We ran SevenNet-0 (machine-learned potential) on TiPtGe in P-6m2 and found that its bulk modulus K is 151 GPa. When cubic SnPdTi6 in Pm-3, No. 200 is calculated with r²SCAN, the bulk modulus K is 132 GPa. We ran SevenNet-l3i5 (machine-learned potential) on cubic Cu3V in Pm-3m, No. 221 and found that its bulk modulus K is 161 GPa. We ran r²SCAN on tetragonal Pt3Ti2 in I4/mmm, No. 139 and found that its bulk modulus K is 216 GPa. We ran HSE on tetragonal Au4Hf in I4/m, No. 87 and found that its bulk modulus K is 160 GPa. When V6CO2 in P-31m is calculated with MACE-MPA-0 (machine-learned potential), the bulk modulus K is 132 GPa. We ran GGA-PBEsol on tetragonal Ga2ZnPt3 in P4/mmm, No. 123 and found that its bulk modulus K is 195 GPa. We ran GGA-PBEsol on tetragonal Mg4CaGe3 in P4/mmm, No. 123 and found that its bulk modulus K is 53 GPa. We ran PET-OMAD-S (machine-learned potential) on rhombohedral AuCa2P in R3m, No. 160 and found that its bulk modulus K is 41 GPa. When YTi3B8 in P6/mmm is calculated with GGA-PBEsol, the bulk modulus K is 234 GPa. When rhombohedral Y3S2 in R-3m, No. 166 is calculated with GGA-PBEsol, the bulk modulus K is 77 GPa. We ran GGA-PBEsol on tetragonal Ag3AuSc2 in P4mm, No. 99 and found that its bulk modulus K is 112 GPa. When rhombohedral BiIn2NaI6 in R3, No. 146 is calculated with GGA-PBEsol, the bulk modulus K is 14 GPa. We ran rVV10 on CuAgWS4 in I222 and found that its bulk modulus K is 29 GPa. We ran GGA-PBEsol on rhombohedral PtPdBr6 in R-3, No. 148 and found that its bulk modulus K is 39 GPa. We ran GAM on tetragonal Al2ScN3 in I-4m2, No. 119 and found that its bulk modulus K is 163 GPa.